Computed values

According to LDA, the point defect Ga_Te× in a sheet of Ga₂TeSe (supercell of 32 atoms) (remark: doubtful) has a work function Φ of 5.0 eV.
According to GGA-PBEsol, a film with its surfaces parallel to the (100) planes of CrP₂ (approximately 7 Å thick, with Mo on the outermost Cr sites) has a work function Φ of 4.6 eV.
According to GGA-PBEsol, a (112̄0)-oriented Ag₃Cu surface (No. 187) (5.6 Å thick film) has a work function Φ of 4.3 eV.
According to LDA, the (11-20) surface of LaYGeSe (R3m) (6.3 Å film) has a work function Φ of 3.4 eV.
According to optB88-vdW, a (100)-oriented CaCoNiGe₂ surface (No. 119) (4.0 Å thick film) has a work function Φ of 3.8 eV.
At the mTASK level, a (11-20) film of Sc2SiS (about 7 Å thick ({110} on the underlying cubic axes), with Ga for the outermost Sc) shows a work function Φ of 4.2 eV.
According to HSE, the (100) surface of Ti5IrGa2 (I4/mmm) (6.8 Å film) has a work function Φ of 4.5 eV.
At the MS-B86bl level, a (010)-oriented Ba₂Al surface (No. 12) (9.1 Å thick film) (remark: doubtful: a label or description may not fit the structure that was computed) shows a work function Φ of 2.1 eV.